DFT results

When the gas-phase dissociative ionization e⁻ + Mo(acac) → Mo + acac⁺ (rearranged) + 2 e⁻ (acac: acetylacetonato) is calculated with PBE0-D3(BJ)//ωB97X-D3(BJ) (remark: not checked against measurements; a ground state's spin is unsure), the 0 K thermochemical threshold energy is 11.39 eV.

When the band of the symmetric C-H stretch of CH3 bonded to C (one mode per cell) at the reacting site after the step Si-H* + Hf(NEtMe)4 → Si-NEtMe* + HfH(NEtMe)3 on Si(100)-(2×1):H with one H bonded to each Si of every dimer (cell area 1.2 nm²) is calculated with DFT (PBEsol) (remark: the product may have lower forms), the ω_harm is 2949 cm^-1.

When MoCl5 adsorbed on a full inhibitor layer of aniline (bound by aniline → C6H6N* + ½ H2; 2.6 per nm²), less one molecule per cell, on bare Mo(110) (1.54 nm² cell, gas at 10 Pa) is calculated with transition-state theory on rev-vdW-DF2//r2SCAN+rVV10 (remark: not checked against measurements; with estimated vibrations), the log10(equilibrium coverage) of the molecularly adsorbed species at 400 °C, as a fraction of sites and with reactions neglected is 0.0.

We ran r2SCAN+rVV10 on a KNbO3(001) thin-film capacitor (polar tetragonal P4mm phase) with Rh-terminated RhAl(001) electrodes at zero bias (short circuit) (t_FE = 17 cation layers, KO-terminated, RhAl (CsCl type) strained to the FE lattice, sharp interfaces, single domain, layer index starting at the interface at the tail of P) (remark: not checked against measurements; the electrode is strained by up to 5.6%) and found that its out-of-plane polar cation–anion displacement in cation layer 13 is 0.06 Å, its out-of-plane polar cation–anion displacement in cation layer 14 is 0.11 Å, its out-of-plane polar cation–anion displacement in cation layer 15 is 0.04 Å, its out-of-plane polar cation–anion displacement in cation layer 16 is 0.13 Å and its out-of-plane polar cation–anion displacement in cation layer 17 is -0.23 Å.

We ran hybrid DFT (HSE06) on Si on Al's site next to interstitial N in wurtzite AlN (P63mc) (in its lowest form at each charge) (remark: not checked against measurements) and found that its defect level E(+1/0) − E_v, hydrostatic strain with ΔV/V₀ = -1.5% is 1.720 eV, its defect level E(+1/0) − E_v, hydrostatic strain with ΔV/V₀ = +1.5% is 1.736 eV, its Fermi level above E_V at which the stable charge state changes between +1 and 0, with -2% biaxial strain in the (001) plane is 1.883 eV, its Fermi level above E_V at which the stable charge state changes between +1 and 0, with +2% biaxial strain in the (001) plane is 1.583 eV, its thermodynamic transition level (+1/0) relative to the valence band maximum, uniaxial stress along [100] giving -1% strain, energetically preferred orientation is 1.753 eV and its thermodynamic transition level (+1/0) relative to the valence band maximum, uniaxial stress along [100] giving +1% strain, energetically preferred orientation is 1.698 eV.

When a Zn atom (bonded to 4 O; 3.01 Å from the defect) at interstitial H (charge -1; as H on metal; nearest metals Zn at 1.6 Å, Zn at 1.7 Å, Ga at 2.3 Å, Zn at 2.9 Å and Zn at 3.0 Å) in amorphous mixed oxide of indium, gallium and zinc in the atomic proportions 1:3:6 is calculated with DFT (r2SCAN) (remark: such values missed their lab check; a learned potential made the glass; usually not the lowest form at this charge), the ⁶⁷Zn NMR quadrupolar coupling parameter C_Q is 19.4 MHz and the EFG tensor asymmetry is 0.64.

We ran DFT (PBEsol) on Sb in an interstitial position in diamond (C) (in the most stable geometry along its diffusion pathway) (remark: a rival form or path lies close; the same calculation in r2SCAN missed its lab check) and found that its lowest principal elastic dipole moment at charge 0 (positive sign: defect expands the lattice) is 61.7 eV, its intermediate eigenvalue of the elastic dipole tensor in charge state 0 (positive for lattice expansion) is 64.1 eV and its elastic dipole tensor, max. principal value (q = 0, > 0 for expansion) is 110.1 eV.

We ran DFT (PBEsol) on interstitial O in a stack of a-SiO2 between Ru(0001) electrodes, O-enriched by 1.1 per nm² (depth in electrode 3.5 Å (from interface 1), sheet density 10.5×10¹³ cm⁻²) (remark: one site in one model) and found that its Bader partial charge of O is -0.94 e.

When gaseous ZrCl4(OH2) (name: aquatetrachlorozirconium) is calculated with ωB97M-V without VV10//ωB97X-D3(BJ), the dipole moment μ is 4.57 D.

When the acid hydrolysis of the Si–Br bond in SiH2(SiH3)–Br (a cluster model of halogen-etched silicon) by H3O⁺ in aqueous solution (associative attack at 1 molar etchant, with 3 more water molecules included explicitly) is calculated with r2SCAN-D4/SMD//B3LYP-D4 (remark: this method missed its lab check; probably too high, as the hydronium must stay beside the bond), the Gibbs free energy of the reactant complex relative to the separated reactants at 25 °C is 36.8 kJ mol⁻¹, the Gibbs free energy change for forming the intermediate adduct from the separated reactants at 25 °C is 46.0 kJ mol⁻¹, the ΔG(TS2, Si–Br cleavage + H transfer) vs. separated reactants at 25 °C is 48.8 kJ mol⁻¹ and the Gibbs free energy of the product complex relative to the separated reactants at 25 °C is 40.8 kJ mol⁻¹.

We ran HSE06 (partly with r2SCAN force constants) + T-matrix on Sb replacing As in zinc blende AsB (charge state q = 0) (remark: not checked against measurements) and found that its frequency of resonant phonon scattering is 4.1 THz.

When the gas-phase dissociative electron attachment e⁻ + SiMe3F → SiMe3⁻ + F is calculated with r2SCAN-D4//ωB97X-D3(BJ) (remark: not checked against measurements), the 0 K thermochemical threshold energy is 6.03 eV.

We ran r2SCAN+rVV10 on one Kr atom in phosphosilicate glass with one P to eight Si (modelled as Si32P4O74) (at one cell's bottleneck, in a ring of 7 Si, 2 P and 9 O atoms, centred 1.93 Å from the nearest atom of the undisturbed glass, closest contact Kr to O 2.66 Å, at the transition state) (remark: the glass is a bond-switching model) and found that its highest harmonic normal-mode frequency of the gas species with the glass network fixed is 190 cm^-1 and its 2nd highest harmonic vibrational wavenumber of the guest in the rigid glass is 120 cm^-1.

When the gas-phase ion-pair formation e⁻ + AlCl(NMe2) → Al(NMe2)⁺ + Cl⁻ + e⁻ is calculated with B2GP-PLYP-D3(BJ)//ωB97X-D3(BJ) (remark: not checked against measurements), the 0 K thermochemical threshold energy is 7.61 eV.

We ran DFT (r2SCAN) on V_O in a-InGaZnO4 (averaged over O sites with 2 In + 2 Ga neighbours) (remark: a learned potential made the glass; not checked against measurements) and found that its energy offset from the mean O site, q = +2 is -0.09 eV.

We ran a collision-limit estimate on ωB97M(2)//PBE0-D3(BJ) on the gas-phase reaction TaCl4(NHEt) → TaCl4 + NHEt (remark: not checked against measurements) and found that its log10 of the upper-bound first-order rate constant (s⁻¹) in the high-pressure limit at 200 °C is -18.4, its log10 of the upper-bound first-order rate constant (s⁻¹) in the high-pressure limit at 300 °C is -11.8 and its log10 of the upper-bound first-order rate constant (s⁻¹) in the high-pressure limit at 400 °C is -7.2.

When an unsupported (110) nanosheet comprising 6 cationic layers of t-ZrO2 (P42/nmc) (atomic oxygen chemisorbed as peroxide, 1 per side in each 26 Å² surface cell, axes of the 3.6 × 3.6 × 5.2 Å cell) is calculated with r2SCAN+rVV10 (remark: not checked against measurements; only metastable; rough), the triplet–singlet energy difference (positive when the singlet is lower) is 3.9 eV.

When the reaction Ru(Me-amd)2(CO)2(g) + 2 BH3(g) → Ru(s) + 2 BH2N(C(CH3)(NCH3))(CH3)(g) + 2 CO(g) + H2(g) (Me-amd: N,N'-dimethylacetamidinate) is calculated with optB88-vdW//rev-vdW-DF2 (remark: this method missed its lab check, putting depositions too far uphill), the ΔE_elec of reaction is -1.24 eV, the ΔG_rxn (200 °C, each gas at 1 bar) is -2.59 eV, the ΔG_rxn (300 °C, each gas at 1 bar) is -2.86 eV and the ΔG_rxn (400 °C, each gas at 1 bar) is -3.12 eV.

We ran ωB97X-D3(BJ) on gaseous CI⁺ (singlet, cation of: iodomethylidyne radical) and found that its ZPE correction is 0.055 eV and its harmonic vibrational wavenumber is 892 cm^-1.

When the reaction O-H* + HfCp2Cl2 → O-Hf(C5H5)2Cl* + HCl (HfCp2Cl2 = dichlorobis(cyclopentadienyl)hafnium) at a full inhibitor layer of butanethiol (bound by BuSH + OH* → C4H9S* + H2O; 3.3 per nm²) on a-HfO2 (6.7 OH/nm²) (1.19 nm² supercell) is calculated with optB88-vdW//r2SCAN+rVV10 (remark: not checked against measurements; a surface atom is drawn up, over an unknown barrier; one patch of a glass that a learned potential made), the reaction energy from the separated reactants to the separated products is 0.96 eV.

When host O atom near the interface of a-Al2O3 on a-InGaZn4O7 (1.9 Å into the amorphous Al2O3 from interface 1, total charge +1, reaction: O-H → H on another O, sought towards the channel's middle) is calculated with HISS + transition-state theory with a kT/h prefactor (remark: one path at one site in one model; the products have a lower arrangement; not checked against measurements), the base-10 logarithm of the reverse rate constant (s⁻¹) including zero-point energy at 125 °C is 4.6 and the base-10 logarithm of the reverse rate constant (s⁻¹) including zero-point energy at 400 °C is 8.3.

When single Ni atom on freestanding 1T-HfS2 monolayer with two S vacancies at nearest sites on opposite faces (adsorption site, 46-atom periodic sheet) is calculated with r2SCAN+rVV10 (remark: the spin state depends on the k-mesh), the HOMO energy relative to the vacuum level on the atom's side is -5.08 eV and the lowest unoccupied molecular orbital (LUMO) energy with respect to the vacuum on the atom's side of the sheet is -4.97 eV.

We ran rev-vdW-DF2 on Zn(C2H5)(hfac)(ads) on Cu(111) (hfac: hexafluoroacetylacetonate) (remark: this method missed its lab check) and found that its ΔE_ads (negative for stable adsorption) is -1.12 eV and its energy of formation from Zn(s), CH4(g), H2O(g), HF(g) and H2(g) is 10.15 eV.

When the aqueous cleavage of the Si-Si bond of Si(OH)3-SiH3 (a cluster model of silicon) by water (4 further explicit waters, in pure water, associative path) is calculated with ωB97M-V/C-PCM//B3LYP-D4 (remark: this method missed its lab check), the Gibbs free energy of the reactant complex relative to the separated reactants at 25 °C is 11.9 kJ mol⁻¹, the Gibbs free energy change for forming the intermediate adduct from the separated reactants at 25 °C is 54.7 kJ mol⁻¹, the G(TS2) − G(separated reactants) for Si–Si breaking with 2 H transfers at 25 °C is 98.0 kJ mol⁻¹ and the Gibbs free energy of the product complex relative to the separated reactants at 25 °C is -97.9 kJ mol⁻¹.

When Ti(cyclo[CCHCHCHCHCH])(C6H6) adsorbed on Si-terminated C54-TiSi2(111) is calculated with rev-vdW-DF2 (remark: this method missed its lab check), the formation energy E_f with respect to solid titanium and gaseous CH4 and H2 is 11.29 eV.

When the reaction HfCl4 → HfCl3* + Cl* at a full inhibitor layer of aniline (bound by aniline → C6H6N* + ½ H2; 4.5 per nm²), less one molecule per cell, on bare TiN(100) slab (1.78 nm² surface unit cell, gas-phase pressure of 10 Pa) is calculated with transition-state theory on r2SCAN+rVV10 (remark: not checked against measurements; from a constrained structure, not a true saddle; the top may be a constrained point on the way into the layer; with estimated vibrations), the Arrhenius activation energy referenced to the adsorbed state at 250 °C is 0.55 eV, the log10 of the pre-exponential factor for the reaction from the adsorbed state in s⁻¹ at 250 °C is 13.5, the base-10 logarithm of the unimolecular rate constant from the adsorbed state in s⁻¹ at 250 °C is 8.2, the base-10 logarithm of the reverse rate coefficient in s⁻¹ at 250 °C is -11.2 and the log10 of the reactive sticking coefficient at 250 °C is -2.7.

When a single Al-for-Mo substitution 5.0 Å under the terminating Si plane of tetragonal MoSi2(112) is calculated with r2SCAN+rVV10 on rescaled rev-vdW-DF2 geometries (remark: the same calculation in rev-vdW-DF2 missed its lab check on pure metals), the E_f(Al_Mo) with respect to solid Al and Mo is 3.15 eV.

When the gas-phase reaction [ZnEtCl]2 → 2 ZnEtCl is calculated with PBE0-D3(BJ) (remark: not checked against measurements), the enthalpy change of dissociation at 298 K is 69.7 kJ mol⁻¹ and the reaction entropy change at 298 K, 1 bar is 159 J/(mol K).

When an ordinary near-interfacial Si–Si bond in a SiO2-on-Si0.75Ge0.25(001) stack (Si0.75Ge0.25 strained to a_∥ = a_Si) (1.6 Å into the Si0.75Ge0.25 from interface 1, total charge 0, reaction: Si-Si + HCl → Si-Cl + H-Si) is calculated with r2SCAN+rVV10 (remark: one path at one site in one model; not checked against measurements), the reaction energy is 0.47 eV.

When a Ga atom (neighbours O at 1.87, 1.93, 1.96, 1.96 and 2.19 Å; nearest metal Ga at 2.96 Å; 4.47 Å from the defect) at an O vacancy holding two H (charge +1; as one H on metal and a hydroxyl; the missing O was bonded to 3 Ga; nearest metals Ga at 1.9 Å, Ga at 1.9 Å, Ga at 2.5 Å, Ga at 3.3 Å and Ga at 3.5 Å) in amorphous Ga2O3 is calculated with HSE06 on r2SCAN geometries (remark: a learned potential made the glass; this form is never the stable one in HSE06), the integrated s spin density within the atom's PAW sphere is 0.004 electrons, the l = 1 projected spin population in the atom's PAW augmentation sphere is 0.001 electrons and the d spin density integrated over the atom's PAW sphere is 0.001 electrons.

When interstitial B in CuAu-ordered GaAlAs2 (P-4m2) (an ordered alloy) is calculated with DD-RSH-CAM (remark: a lower state may be missing; a charge may not be stable; a further charge may be stable; this method missed its lab check), the max. stable charge state q is 3 e and the lowest value of q among the stable charge states is -2 e.

We ran LAK + defect scattering theory on W on Al's site in RhAl (Pm-3m) (remark: not checked against measurements) and found that its specific residual resistivity (dilute limit) is 35.4 μΩ cm per at.%.